Calculated properties

cubic Mg$_6$CrS$_8$ (#225), neutral O$_{\mathrm{i}}$, 30-atom simulation cell, with respect to the elemental phases by r2SCAN → ΔE$_f$ -0.99 eV